Simulation summary

We ran r2SCAN meta-GGA on a zirconium substitutional on yttrium (Zr(Y)) in Al2Ni6Y3 in No. 229 (1 of 12 replaced) and found that its lattice constant a is 8.853 Å, its mean distance from the doped site to its 12 nearest neighbours is 2.902 Å and its change in volume per atom is -0.956 %.
We ran r2SCAN meta-GGA on Si substituting for C (next to 3 Hf and 3 Ta) in V2HfTa2C5 in R3m (1 in 20) and found that its lattice constant a is 3.136 Å, its lattice constant c is 38.05 Å, its mean distance from the doped site to its 6 nearest neighbours is 2.410 Å and its change in volume per atom is 2.765 %.
When an arsenic substitutional on gold (As(Au)) (4-fold site) in Au3Ni3Te8 in No. 166 (1 of 6 replaced) is calculated with r2SCAN meta-GGA, the lattice constant a is 7.847 Å, the lattice constant c is 19.97 Å, the mean distance from the doped site to its 4 nearest neighbours is 2.771 Å and the change in volume per atom is 1.127 %.
We ran r2SCAN meta-GGA on ZnV2O4 in R3m and found that its lattice constant a is 5.883 Å and its lattice constant c is 14.80 Å.
We ran r2SCAN meta-GGA on AlCoHfRu in No. 44 and found that its lattice constant a is 4.322 Å, its lattice constant b is 4.323 Å, its lattice constant c is 6.112 Å, its density is 10.63 g/cm³, its mean distance to the nearest neighbour is 2.646 Å and its mean distance from Hf to its 8 nearest neighbours is 2.647 Å.
When CdHg2Te3 in No. 22 is calculated with DFT (PBEsol), the lattice constant a is 3.243 Å, the lattice constant b is 8.093 Å, the lattice constant c is 24.41 Å, the density is 9.291 g/cm³, the mean distance to the nearest neighbour is 2.954 Å and the shortest distance between two atoms is 2.928 Å.
When a selenium substitutional on nitrogen (Se(N)) (site 2 of 2) in AgAuC4N4 in No. 13 (1 of 16 replaced) is calculated with r2SCAN meta-GGA, the lattice constant a is 6.379 Å, the lattice constant b is 4.948 Å, the lattice constant c is 13.19 Å, the mean distance from the doped site to its nearest neighbour is 1.719 Å and the change in volume per atom is 1.489 %.
We ran r2SCAN meta-GGA on a chlorine substitutional on sulfur (Cl(S)) (3-fold site) in Cs2PbS4Zn2 in No. 12 (1 of 12 replaced) and found that its lattice constant a is 16.74 Å, its lattice constant b is 4.075 Å, its lattice constant c is 8.064 Å, its mean distance from the doped site to its 3 nearest neighbours is 2.771 Å and its change in volume per atom is 2.645 %.
We ran DFT (PBEsol) on a niobium substitutional on zirconium (Nb(Zr)) (6-fold site) in Ge2N8SiZr3 in No. 44 (1 of 6 replaced) and found that its lattice constant a is 5.888 Å, its lattice constant b is 6.130 Å, its lattice constant c is 9.107 Å, its mean distance from the doped site to its 6 nearest neighbours is 2.131 Å and its change in volume per atom is -0.837 %.
We ran DFT (PBEsol) on a zinc substitutional on platinum (Zn(Pt)) (site 1 of 2) in CrPt4 in No. 12 (1 of 24 replaced) and found that its lattice constant a is 8.644 Å, its lattice constant b is 3.856 Å, its lattice constant c is 6.101 Å, its mean distance from the doped site to its 12 nearest neighbours is 2.721 Å and its change in volume per atom is -0.326 %.
We ran DFT (PBEsol) on Co2Ni3Pt in No. 38 and found that its lattice constant a is 4.071 Å, its lattice constant b is 2.570 Å and its lattice constant c is 13.02 Å.
We ran r²SCAN+D3(BJ) on Hf3V2S10 in C2/m and found that its lattice constant a is 21.74 Å, its lattice constant b is 3.497 Å, its lattice constant c is 8.308 Å, its density is 5.168 g/cm³, its mean distance to the nearest neighbour is 2.434 Å and its β of the conventional cell is 102.9 °.
We ran DFT (PBEsol) on a palladium substitutional on copper (Pd(Cu)) in CuNiRuTa in No. 47 (1 of 8 replaced) and found that its lattice constant a is 3.537 Å, its lattice constant b is 3.757 Å, its lattice constant c is 3.946 Å, its mean distance from the doped site to its 12 nearest neighbours is 2.678 Å and its change in volume per atom is 0.676 %.
We ran DFT (PBEsol) on a slab model of the (110) surface of CoLaP2Pd (t_film ≈ 8 Å, surface ∥ parent {100}_tet) and found that its lattice constant a is 4.104 Å, its lattice constant b is 9.342 Å, its mean distance to the nearest neighbour is 2.415 Å and its height between the outermost atoms is 6.358 Å.
When a bismuth substitutional on lithium (Bi(Li)) in FeLa2LiO6 in No. 148 (1 of 4 replaced) is calculated with r2SCAN meta-GGA (remark: not the ground state), the lattice constant a is 5.611 Å, the lattice constant c is 13.35 Å, the mean distance from the doped site to its 6 nearest neighbours is 2.067 Å and the change in volume per atom is 8.218 %.
When Al5As3BN3 in No. 156 is calculated with r2SCAN meta-GGA, the lattice constant a is 3.421 Å and the lattice constant c is 17.33 Å.
When Fe6Ga2B in P31m is calculated with r2SCAN meta-GGA, the lattice constant a is 6.433 Å and the lattice constant c is 2.915 Å.
We ran r2SCAN meta-GGA on a nitrogen substitutional on carbon (N(C)) in B2C2Lu in No. 127 (25% N substitution) and found that its lattice constant a is 5.257 Å, its lattice constant c is 3.477 Å, its mean distance from the doped site to its 3 nearest neighbours is 1.532 Å and its change in volume per atom is -1.191 %.
When a nitrogen substitutional on oxygen (N(O)) (site 6 of 7) in K3Na3Nb8O35P5 in No. 155 (1 of 35 replaced) is calculated with DFT (PBEsol), the lattice constant a is 9.001 Å, the lattice constant c is 30.44 Å, the mean distance from the doped site to its nearest neighbour is 1.607 Å and the change in volume per atom is 0.209 %.
We ran r2SCAN meta-GGA on Ag substituting for Cd in Cd2Sn2AsSb3 in C2 (1 in 8) and found that its lattice constant a is 14.21 Å, its lattice constant b is 6.444 Å, its lattice constant c is 6.404 Å, its mean distance from the doped site to its 4 nearest neighbours is 2.692 Å and its change in volume per atom is -0.971 %.
When an arsenic substitutional on antimony (As(Sb)) (site 4 of 6) in ordered In0.625Al0.375Sb in No. 38 (1 of 16 replaced) is calculated with r2SCAN meta-GGA, the lattice constant a is 4.515 Å, the lattice constant b is 9.020 Å, the lattice constant c is 25.51 Å, the mean distance from the doped site to its 4 nearest neighbours is 2.606 Å and the change in volume per atom is -1.355 %.
When Au substituting for Se (site 1 of 2) in epsilon-InSe in P-6m2 (1 in 16) is calculated with r²SCAN+D3(BJ), the lattice constant a is 4.028 Å, the lattice constant c is 16.50 Å, the mean distance from the doped site to its 3 nearest neighbours is 2.712 Å and the change in volume per atom is -1.977 %.
When a germanium substitutional on palladium (Ge(Pd)) in B2 AlPd (1 of 16 replaced) is calculated with r2SCAN meta-GGA, the lattice constant a is 3.060 Å, the mean distance from the doped site to its 8 nearest neighbours is 2.719 Å and the change in volume per atom is 0.842 %.
When a zirconium substitutional on titanium (Zr(Ti)) in Ni3Sn-type InTi3 (1 of 18 replaced) is calculated with r2SCAN meta-GGA, the lattice constant a is 5.928 Å, the lattice constant c is 4.800 Å, the mean distance from the doped site to its 12 nearest neighbours is 2.989 Å and the change in volume per atom is 1.405 %.
When Co7Si in No. 225 is calculated with DFT (PBEsol), the lattice constant a is 6.917 Å.
We ran r2SCAN meta-GGA on an indium substitutional on gallium (In(Ga)) (site 2 of 4) in ordered Ga0.8Al0.2P0.6Sb0.4 in No. 8 (1 of 12 replaced) and found that its lattice constant a is 13.52 Å, its lattice constant b is 4.064 Å, its lattice constant c is 9.953 Å, its mean distance from the doped site to its 4 nearest neighbours is 2.638 Å and its change in volume per atom is 1.494 %.
When Hf2S8SnZr in No. 12 is calculated with r²SCAN+D3(BJ), the lattice constant a is 13.45 Å, the lattice constant b is 3.644 Å, the lattice constant c is 12.69 Å, the density is 5.010 g/cm³, the mean distance to the nearest neighbour is 2.539 Å and the β of the conventional cell is 118.6 °.
When B2Fe5Ga in No. 140 is calculated with r2SCAN meta-GGA, the lattice constant a is 5.618 Å, the lattice constant c is 10.42 Å, the density is 7.487 g/cm³, the mean distance to the nearest neighbour is 2.128 Å and the mean distance from Ga to its 10 nearest neighbours is 2.454 Å.
When Bi4Sb2SeTe8 in No. 8 is calculated with r²SCAN+D3(BJ), the lattice constant a is 22.50 Å, the lattice constant b is 4.322 Å, the lattice constant c is 10.74 Å, the density is 7.128 g/cm³, the mean distance to the nearest neighbour is 3.011 Å and the β of the conventional cell is 103.5 °.
We ran r2SCAN meta-GGA on S substituting for Sb (site 7 of 7) in In4Al3Sb7 in Cm (1 in 21) and found that its lattice constant a is 7.806 Å, its lattice constant b is 4.516 Å, its lattice constant c is 25.87 Å, its mean distance from the doped site to its 4 nearest neighbours is 2.630 Å and its change in volume per atom is -0.674 %.
We ran r2SCAN meta-GGA on MgLaPt2Al2 in P-3m1 and found that its lattice constant a is 4.375 Å, its lattice constant c is 7.158 Å, its density is 8.502 g/cm³, its mean distance to the nearest neighbour is 2.709 Å and its shortest distance between two atoms is 2.534 Å.
We ran r2SCAN meta-GGA on Rb2KTeH in P4/mmm and found that its lattice constant a is 5.565 Å and its lattice constant c is 5.451 Å.